Formula, Space group, System, Functional, Remark, Result, measured
VNi₈, I4/mmm, -, r²SCAN, -, average volume per atom 10.6 Å³ per atom, -
TiIrCo₄, F4̄3m, -, PET-OMat-S (machine-learned potential), -, longitudinal wave speed c_L in a polycrystal 5.433 km s⁻¹; polycrystalline shear wave velocity 2.833 km s⁻¹; Debye temperature from elastic constants 409.6 K, -
SnAu₂SbBi₂, Cm, -, HSE06, doubtful: it relaxed to a cell whose proportions differ from the given one's by over 8%, computed energy band gap 0.00 eV, -
zeta-MnZn₁₃, -, -, HSEsol, -, DOS within ~0.4 eV of E_F 0.224 states/eV per atom; spin polarization ratio near the Fermi energy -19.41 %; largest single-site spin moment (m_max) 3.508 μ_B, -
FeNi₃, I4/mmm, at the lattice parameters of FePd₃, LDA, -, DOS within ~0.2 eV of E_F 1.278 states/eV per atom; average v_F 2.079 10⁵ m/s; spin polarization ratio near the Fermi energy -70.40 %; largest single-site spin moment (m_max) 3.046 μ_B; magnetocrystalline anisotropy energy (positive for an easy axis) -0.078 meV/atom; magnetocrystalline anisotropy energy density (positive for an easy axis) -0.921 MJ/m³, "unstrained Fe0.25Ni0.75 (Pm-3m): ordered moment = 3.1 μB (single crystal, for Fe, 300 K, atomically ordered, neutron scattering); unstrained FeNi3 (Pm-3m): magnetic anisotropy constant = -0.0025 MJ/m³ (slowly cooled, ordered)"
NbW₈, I4/mmm, -, MS2, -, DOS within ~0.2 eV of E_F 0.396 states/eV per atom, -
Ta6IrRh, Pm-3, on the lattice of Mo6IrRh, AM05, -, DOS within ~0.2 eV of E_F 0.524 states/eV per atom, -
MoCo₇, Pmmm, -, r²SCAN, -, average volume per atom 11.5 Å³ per atom, -
Ru₄Cu₃Al₃, Cm, -, r²SCAN, -, lattice constant a 15.29 Å; cell length b 2.888 Å; c 6.065 Å; theoretical density 8.581 g/cc; mean distance to the closest neighbouring atom 2.554 Å; lattice angle β of the conventional cell 102.3 deg, -
YNi₄SnAl₂, R3̄m, -, vdW-DF2, -, ΔE_f -0.43 eV atom⁻¹, -
CdI₃, C2, +1.6% biaxial strain parallel to (100), r2SCAN+rVV10, -, strong-absorption onset (α = 10 μm⁻¹) 2.522 eV; reflectance R at λ = 589 nm 20.13 %; real refractive index (589 nm) 2.628; absorption index k at 589 nm 0.002; real refractive index (193 nm) 2.052; absorption index k at 193 nm 0.886, -
bcc Sn, Im-3m, at 1.5 GPa, SCAN, -, DOS within ~0.2 eV of E_F 0.529 states/eV per atom; average v_F 15.97 10⁵ m/s, -
Ba₂UCuO₆, I4/mmm, -, r2SCAN+SOC, -, largest single-site spin moment (m_max) 0.617 μ_B; largest magnitude of the atomic orbital moment μ_L 0.111 μ_B, -
Co₂Ag₃Ru₃, Amm2, -, LDA, -, DOS within ~0.2 eV of E_F 1.317 states/eV per atom; spin polarization ratio near the Fermi energy 3.35 %; largest single-site spin moment (m_max) 0.450 μ_B, -
ordered Li₀.₅Na₀.₅PbCl₃, R3, "12% unlike-species pairs, R3 ordering", PET-OMAD-S (machine-learned potential), -, ΔE_f -1.40 eV atom⁻¹, -
Ru₂FeAl, Fm3̄m, -, MACE-MPA-0 (machine-learned potential), not the ground state, compression modulus 231 GPa, -
SrNi₂Ge₂, I4/mmm, -, r2SCAN+SOC, -, DOS within ~0.4 eV of E_F 0.625 states/eV per atom, -
α-BaZrP₂O₈, C2/m, -, SevenNet-0 (machine-learned potential), -, ΔE_f -2.87 eV atom⁻¹, -
MoH₃F₃, R3m, under 12 GPa pressure, GW (G₀W₀@PBE), -, computed smallest direct gap 5.158 eV, -
BaNiPdP4, I-4m2, "-1.5% uniaxial strain along [100], other dimensions held", r²SCAN, -, DOS within ~0.2 eV of E_F 0.337 states/eV per atom; E_strained − E_unstrained 1.316 meV/atom; uniaxial stress σ (positive in tension) -1.563 GPa, -
B1 zinc monoxide, -, +0.75% [001] uniaxial strain, r²SCAN, -, computed energy band gap 1.53 eV, unstrained ZnO (P63mc): band gap = 3.37 eV (300 K)
Mo₅Re, C2/m, -, r²SCAN, -, theoretical density 11.86 g/cc; mean distance to the closest neighbouring atom 2.714 Å; lattice constant a 9.947 Å; cell length b 3.143 Å; c 6.288 Å; lattice angle β of the conventional cell 108.4 deg, -
Ni₅Au₂Sb, I4/mmm, -, MACE-MPA-0 (machine-learned potential), -, ΔE_f -0.03 eV atom⁻¹, -
CaAgAs, P6₃mc, -, N12-SX, -, computed smallest direct gap 0.420 eV, -